Simulation summary

According to r²SCAN molecular dynamics, the recoil ejection of Br from the surface of initially bare Al(110), then modified (added Br: 17.8 per nm²) (kick along the outward normal to the Br atom, which has 1 Br-Al bond to the surface and is outermost, 0.90 nm² cell at 0 K, one trajectory after a recoil of 5.424 eV, the departing fragment being the kicked atoms with any ligands that hung on them, less any that have broken away) has a greatest force pulling the departing fragment back of 2.17 eV/Å and a rise of the leaving fragment at the point of greatest force pulling it back of 1.52 Å.

At the r²SCAN molecular dynamics level, the recoil ejection of ZrF2 from the surface of fluorinated m-ZrO2(001), 7.5 F nm⁻² in bridging sites (kick along the outward normal to the group ZrF2 as a whole with ligands that it shared with its neighbours, which has 4 Zr-O and 2 F-Zr bonds to the surface and whose Zr lies 1.14 Å below the highest atom, 1.07 nm² cell at 0 K, one trajectory after a recoil of 13.88 eV, the departing fragment being the kicked atoms with any ligands that hung on them, less any that have broken away) shows a greatest force pulling the departing fragment back of 6.30 eV/Å and a rise of the leaving fragment at the point of greatest force pulling it back of 0.58 Å.

According to r²SCAN molecular dynamics, the recoil ejection of In from the surface of initially clean amorphous InGaZnO4 in which O is replaced by 2 F, 7.7 per square nanometre (kick along the outward normal to the In atom, which has 2 In-O and 4 In-F bonds to the surface and lies 1.78 Å below the highest atom, 1.16 nm² cell at 0 K, one trajectory after a recoil of 8.822 eV, the departing fragment being the kicked atoms with any ligands that hung on them, less any that have broken away) (remark: may be off, as the trajectory didn't conserve energy well; a learned potential made the glass) has a greatest force pulling the departing fragment back of 4.46 eV/Å and a rise of the leaving fragment at the point of greatest force pulling it back of 0.64 Å.

According to r²SCAN molecular dynamics, the recoil ejection of HfCl from the surface of amorphous HfO2 with 6.7 OH per nm², then modified (added HCl: 0.8 per nm²) (kick along the outward normal to the group HfCl as a whole, which has 6 Hf-O bonds to the surface and whose Hf lies 3.26 Å below the highest atom, 1.19 nm² cell at 0 K, one trajectory after a recoil of 20.41 eV, the departing fragment being the kicked atoms with any ligands that hung on them, less any that have broken away) (remark: may be off, as the trajectory didn't conserve energy well; a learned potential made the glass) has a greatest force pulling the departing fragment back of 8.51 eV/Å and a rise of the leaving fragment at the point of greatest force pulling it back of 0.79 Å.

At the r²SCAN molecular dynamics level, the recoil ejection of SiBr from the surface of hydrogen-terminated silicon (100)-(2×1) with singly capped dimer atoms and 0.8 × 10¹⁴ cm⁻² of bromine in place of hydrogen (kick along the outward normal to the group SiBr as a whole, which has 3 Si-Si bonds to the surface and whose Si lies 2.08 Å below the highest atom, 1.18 nm² cell at 0 K, one trajectory after a recoil of 19.06 eV, the departing fragment being the kicked atoms with any ligands that hung on them, less any that have broken away) shows a greatest force pulling the departing fragment back of 4.59 eV/Å and a rise of the leaving fragment at the point of greatest force pulling it back of 1.21 Å.